First-principles data

Hf$_2$CoCu$_3$Al$_2$ (P3m1, No. 156), neutral copper-site vacancy (VCu) (next to 3 Al, 1 Co, 3 Cu and 4 Hf), 32-atom supercell by DFT (PBEsol) -> electronic DOS in a window of about ±0.4 eV centered on the Fermi energy 0.563 states/eV per atom
Zr4CoPd (P4/mcc), (101) surface, 8.2 Å film by DFT-LDA -> electron work function 3.21 eV
Zn$_6$S$_5$Se (C2, No. 5), (100) surface, 17.2 Å thin film by DFT (PBEsol) -> E$_{vac}$ − E$_{CBM}$ 3.82 eV
Rb$_2$Cu$_2$TiS$_4$ (P4$_2$/mcm, No. 132), hafnium substituting for titanium (HfTi), 1-in-4 replacement by r2SCAN meta-GGA -> energy of substitution 0.01 eV
AlGaSbAs (Cmmm) by mTASK -> orientationally averaged effective hole mass (harmonic average) 0.246 m_e
In4N3P (P3m1), Cd substituting for In (site 2 of 4), 1 in 16 by MACE-MPA-0 (machine-learned potential) -> energy of substitution 0.60 eV
BiAsS$_3$ (Pnma, No. 62) by r2SCAN meta-GGA -> volume per atom 24.8 Å³ per atom
Sc$_4$RuCo (I422, No. 97), (100) surface, 15.6 Å thin film by DFT (PBEsol) -> electronic DOS in a window of about ±0.2 eV centered on the Fermi energy 0.912 states/eV per atom
YGa$_2$AlN$_4$ (Pmm2, No. 25), neutral antisite aluminum on the yttrium sublattice (AlY), 32-atom supercell, referenced to the pure elements by BLYP (remark: doubtful: it includes the strain energy of another functional's geometry) -> formation energy -0.87 eV
MnPt$_7$Si$_2$ (I4/mmm, No. 139) by HSE06 hybrid DFT (remark: not the ground state) -> computed E$_g$ 0.00 eV
Rb$_5$H$_3$Cl$_2$ (C2/m, No. 12), neutral rubidium-site vacancy (VRb) (12-fold site), 30-atom supercell, referenced to the pure elements by PET-OMat-S (machine-learned potential) -> formation energy 1.75 eV
Rb$_4$Fe$_2$S$_5$ (P$\bar{1}$, No. 2) by DFT (PBEsol) (remark: not the ground state) -> lattice constant a 7.368 Å, length of lattice vector b 8.340 Å, lattice constant c 10.20 Å
CaY6Se8 (Fm-3m), neutral Y vacancy, 60-atom cell by r2SCAN meta-GGA -> average outward movement of the atoms coordinating the defect site 0.009 Å, maximum host-atom displacement 0.083 Å
CeRu2CP (#63) by TASK -> electronic DOS in a window of about ±0.4 eV centered on the Fermi energy 1.230 states/eV per atom
monocalcium aluminate (CaAl$_2$O$_4$) (P2$_1$/m, No. 11), germanium substituting for oxygen (GeO) (site 2 of 4), 1-in-32 replacement by DD-r2SCANH -> computed widest gap in the density of states around E$_F$ 3.976 eV, computed energy of the lowest unoccupied state relative to the highest occupied state 3.976 eV
Rb$_4$ZnP$_2$ (R$\bar{3}$m, No. 166) by DFT (PBEsol) -> m$_e$* 0.26 m_e